Al substituting for Zn (site 4 of 5) in MgHg2Zn5S8 (space group P3m1) (1 in 15) was studied in HSE06, where its calculated energy gap between occupied and unoccupied states equals 0.000 eV.
Within AM05, atokite (Pd3Sn) is found to have a calculated energy gap between occupied and unoccupied states of 0.000 eV.
A bismuth substitutional on cadmium in CdHg2ZnS4 (space group P3m1, trigonal) (1 out of 4) was studied in PBEsol, where its calculated energy gap between occupied and unoccupied states equals 0.000 eV.
Within HSE06, a neutral nickel-on-arsenic antisite defect (site 2 of 2) in Hf3Ni4As4 (space group Fmm2, orthorhombic) (periodic cell with 33 atoms) is found to have a calculated energy gap between occupied and unoccupied states of 0.000 eV.
Cd2Sn2PSb3 (space group C2) was studied in PBEsol, where its calculated energy gap between occupied and unoccupied states equals 0.000 eV.
Within r2SCAN-L, Si substituting for Al (site 1 of 2) in Ga4Al2N3P3 (space group P2) (1 in 8) is found to have a calculated energy gap between occupied and unoccupied states of 0.000 eV.
A vanadium substitutional on mercury (site 4 of 4) in Hg7STe6 (space group I-4m2, tetragonal) (1 out of 14) was studied in HSE06 (remark: doubtful: the moment doesn't fit the electron count, so bands are partly filled on this k-mesh), where its calculated energy gap between occupied and unoccupied states equals 0.000 eV, its net magnetic moment of the simulation cell (spin only) equals 2.75 μ_B and its highest spin moment of any atom equals 2.637 μ_B.
Within HSE06, rhombohedral graphite (C) is found to have a calculated energy gap between occupied and unoccupied states of 0.033 eV.
Ga substituting for Mg in MgIn2SnAs4 (space group I-42m) (1 in 4) was studied in LDA, where its calculated energy gap between occupied and unoccupied states equals 0.000 eV.
A ruthenium substitutional on lithium in antifluorite Li2O (1 out of 32) was studied in r2SCAN+rVV10, where its calculated energy gap between occupied and unoccupied states equals 1.651 eV.
A phosphorus substitutional on sulfur in CdHgC4N4S4 (space group I-4, tetragonal) (12.5% P substitution) was studied in HSE06, where its calculated energy gap between occupied and unoccupied states equals 1.819 eV, its net magnetic moment of the simulation cell (spin only) equals 1 μ_B and its highest spin moment of any atom equals 0.230 μ_B.
Sb substituting for Te (site 5 of 5) in Sn4Ge2STe5 (space group P3m1) (1 in 20) was studied in r²SCAN, where its calculated energy gap between occupied and unoccupied states equals 0.000 eV.
A neutral tellurium-on-antimony antisite defect (next to 2 Se and 4 Te) in a sheet of Sb2SeTe2 (periodic cell with 20 atoms) was studied in HISS, where its calculated energy gap between occupied and unoccupied states equals 0.000 eV and its highest spin moment of any atom equals 0.316 μ_B.
A neutral titanium-on-zirconium antisite defect in Zr2TiSn2Se10 (space group C2/m, monoclinic) (periodic cell with 30 atoms) was studied in LDA, where its calculated energy gap between occupied and unoccupied states equals 0.000 eV.
Within PBEsol, a copper substitutional on lead in plattnerite (PbO2) (1 out of 8) (remark: doubtful: the moment doesn't fit the electron count, so bands are partly filled on this k-mesh) is found to have a calculated energy gap between occupied and unoccupied states of 0.000 eV.
A neutral vacant potassium site (next to 4 Au and 2 I) in K5AuI4 (space group I4/mmm, tetragonal) (periodic cell with 30 atoms) was studied in PBEsol, where its calculated energy gap between occupied and unoccupied states equals 0.000 eV.
Hf3ZrS5Te3 (space group Pm, monoclinic) was studied in vdW-DF2, where its calculated energy gap between occupied and unoccupied states equals 0.000 eV.
A molybdenum substitutional on titanium in TiPdSi (space group Pnma, orthorhombic) (25% Mo substitution) was studied in r²SCAN, where its calculated energy gap between occupied and unoccupied states equals 0.000 eV.
Within PBE0, an arsenic substitutional on sulfur in CsYbS2 (space group R-3m, rhombohedral) (1 out of 14) (remark: 4f levels left out; 4f moments left out) is found to have a calculated energy gap between occupied and unoccupied states of 1.603 eV, a net magnetic moment of the simulation cell (spin only) of 1 μ_B and a highest spin moment of any atom of 0.335 μ_B.
Within HSE06, a neutral arsenic-on-gallium antisite defect (site 2 of 3) in Ga3P2As (space group Cc, monoclinic) (periodic cell with 36 atoms) is found to have a calculated energy gap between occupied and unoccupied states of 0.714 eV.
Within WC, rock-salt SnTe is found to have a calculated energy gap between occupied and unoccupied states of 0.015 eV.
Ga3AlAs2Sb2 (space group P1, triclinic) was studied in LDA, where its calculated energy gap between occupied and unoccupied states equals 0.020 eV.
A neutral Te-on-Cd antisite in CdHg3Se3Te (space group R3m) (32-atom cell) was studied in r²SCAN, where its calculated energy gap between occupied and unoccupied states equals 0.000 eV and its calculated largest gap near EF equals 0.263 eV.
Si substituting for In (next to 4 As) in In3Ga5As7Sb (space group P1) (1 in 6) was studied in HSE06, where its calculated energy gap between occupied and unoccupied states equals 0.000 eV.